r²SCAN predicts that orthorhombic V8Os8Ir8Zn8H [Imm2] (without spin polarization) has a density of 15.23 g/cm³, an atomisation energy per atom of 5.55 eV per atom and a DOS(EF) of 0.365 per eV per atom.

r²SCAN predicts that Ti10Ge5N18 [Cm] has a density of 5.15 g/cm³, an E_compound − E_competing phases of 73 meV atom⁻¹, an atomisation energy per atom of 5.81 eV per atom and a DOS(EF) of 0.15 per eV per atom.

r²SCAN predicts that monoclinic Na3Li2NbO4(O2) [C2/c] has a density of 3.06 g/cm³, an E_compound − E_competing phases of 93 meV atom⁻¹ and an atomisation energy per atom of 4.53 eV per atom.

r²SCAN gives rhombohedral Li3SiS [R-3m] a density of 1.70 g/cm³, an E_compound − E_competing phases of 50 meV atom⁻¹ and an atomisation energy per atom of 3.41 eV per atom.

r²SCAN gives KSr15MgAl7Nb8O48 [R3m] a density of 5.35 g/cm³ and an E_compound − E_competing phases of 24 meV atom⁻¹.

r²SCAN predicts that trigonal RbK3Li12Nb16O32 [P-3m1] has a density of 5.74 g/cm³, an E_compound − E_competing phases of 23 meV atom⁻¹ and an atomisation energy per atom of 5.89 eV per atom.

r²SCAN gives BeZnP4 [P41] a density of 3.05 g/cm³, an E_compound − E_competing phases of 28 meV atom⁻¹ and an atomisation energy per atom of 3.48 eV per atom.

r²SCAN gives cubic Ta27C26O [Fm-3m] (without spin polarization) a density of 14.41 g/cm³, an atomisation energy per atom of 8.43 eV per atom and a DOS(EF) of 0.262 per eV per atom.

HSE predicts that SrY15In15SiO48 [P1] has a density of 6.41 g/cm³.

r²SCAN predicts that rhombohedral Zr3WOs3 [R-3] has a density of 14.13 g/cm³, an E_compound − E_competing phases of 118 meV atom⁻¹, an atomisation energy per atom of 7.48 eV per atom and a DOS(EF) of 0.21 per eV per atom.

r²SCAN predicts that trigonal Ba8Ca2V6O25 [P3] has a density of 4.53 g/cm³, an E_compound − E_competing phases of 37 meV atom⁻¹ and an atomisation energy per atom of 6.02 eV per atom.

r²SCAN predicts that hexagonal Ir3Si2 [P-6m2] has a density of 14.02 g/cm³, an E_compound − E_competing phases of 498 meV atom⁻¹, an atomisation energy per atom of 6.32 eV per atom and a DOS(EF) of 0.66 per eV per atom. Experiment gives Ir3Si2 (hexagonal, P63/mmc) a density of 15.22 g/cm³.

r2SCAN+rVV10 predicts that tetragonal MgTiPt2Sb2 [I-42d] has a density of 9.73 g/cm³, an E_compound − E_competing phases of -87 meV atom⁻¹ and an atomisation energy per atom of 4.98 eV per atom.

r²SCAN predicts that La2Rh2Al [C2/c] has a density of 7.62 g/cm³, an E_compound − E_competing phases of 2 meV atom⁻¹, an atomisation energy per atom of 5.31 eV per atom and a DOS(EF) of 0.43 per eV per atom.

r²SCAN gives rhombohedral Mg2TiGeO6 [R3] a density of 4.42 g/cm³, an E_compound − E_competing phases of 30 meV atom⁻¹ and an atomisation energy per atom of 5.67 eV per atom.

r2SCAN+rVV10 predicts that Pb2Ac2O7 [Imma] has a density of 9.37 g/cm³, an E_compound − E_competing phases of 51 meV atom⁻¹ and an atomisation energy per atom of 5.39 eV per atom.